First-principles data

O1 Ti1 Y1 (space group P4/nmm) by RPA@r2SCAN → energy of formation -2.05 eV per atom
PdIn4Sb (space group C2/m) by optB86b-vdW (remark: doubtful: it includes the strain energy of another functional's geometry) → energy of formation -0.04 eV per atom
Sc4PSb3 (space group Cmmm) by mBEEF → energy of formation -1.13 eV per atom
YAl2GaN4 (space group Pmm2) by optB88-vdW (remark: doubtful: it includes the strain energy of another functional's geometry) → energy of formation -1.32 eV per atom
YRhC2 (space group Amm2) by r2SCAN → energy of formation -0.50 eV per atom
Cu3 Ir1 (space group Pmm2) by r2SCAN → energy of formation 0.10 eV per atom
GaAlAsBi (space group Pmc21) by PET-OMAD-S (machine-learned potential) → energy of formation -0.10 eV per atom
ScBi3Se4Te2 (space group Cm) by rVV10 → energy of formation -0.59 eV per atom
In4Se3S3 (space group Cm) by LDA (remark: doubtful: it includes the strain energy of another functional's geometry) → energy of formation -0.55 eV per atom
Al3 As2 In1 Sb2 (space group Cm) by LAK (remark: doubtful: it includes the strain energy of another functional's geometry) → energy of formation -0.33 eV per atom
caesium nitrite (CsNO2) (space group Amm2) by PBEsol+D3 → energy of formation -1.09 eV per atom [observed: CsNO2 (Pm-3m): formation enthalpy = -85 kcal/mol (298 K)]
Al3 Cu1 Pt1 Rh1 (space group Pmm2) by r2SCAN-L (remark: doubtful: it includes the strain energy of another functional's geometry) → energy of formation -0.41 eV per atom